Calculated properties

With r2SCAN, we obtain for PdPtBi in C2/m an interband contribution to ε2 at 3 eV of 10 and an interband contribution to ε2 at 5 eV of 6.8.
With r2SCAN, we obtain for Ir₂CuZn in C2/m, #12 a bare intraband plasma frequency ħω_p of 5.48 eV, a lowest bare plasma energy over all polarisations of 3.67 eV, a lowest plasmon energy of 15.97 eV, a negative of the ratio of the real to the imaginary part of the permittivity at 633 nm of 0.24, a solar absorptance of an opaque sample of 35 % and a luminous transmittance T_lum for a 10 nm thin film of 17 %.
Calculations on Fe₂WAl in P4/mmm, #123 with r2SCAN yield a minimum Fe–Al interatomic distance of 2.55 angstrom and a minimum Fe–W interatomic distance of 2.58 angstrom.
Calculations on Ta₂FeB₂ in Immm, #71 with r2SCAN yield a reflectivity for light of wavelength 450 nm of 44 %, a reflectivity for light of wavelength 550 nm of 49 %, a reflectivity for light of wavelength 633 nm of 50 % and a reflectivity for light of wavelength 650 nm of 50 %.
Calculations on KYZnCl₆ in P3̄1c, #163 with r2SCAN+rVV10 yield an E above hull of 38 meV/atom, an atomization energy per atom of 3.83 eV per atom and a theoretical density of 2.67 g/cm3.
With r2SCAN+rVV10, we obtain for Na₃PtSb₂ in Immm, #71 a DOS at EF with SOC of 0.27 per eV per atom.
With r2SCAN, we obtain for Zr₃Ti₂Ir₃ in P6₃/mcm, #193 a magnitude of ms(Ti) with SOC of 0.23 μ_B.
With r2SCAN, we obtain for cubic Laves phase YbPt₂ a reflection dip wavelength λ_dip of 480 nm and a reflectance at the dip of 47 %.